We ran r2SCAN+SOC on PtAu3 (space group P-6m2) and found that its density of electronic states g(E) within roughly 0.2 eV on either side of the Fermi level is 0.376 states/eV per atom and its average electron speed at the Fermi level is 8.827 10⁵ m/s. We ran DFT-LDA on the MoPt2-type WPt2 (010) surface (d_slab = 5.9 Å) and found that its density of electronic states g(E) within roughly 0.2 eV on either side of the Fermi level is 1.367 states/eV per atom.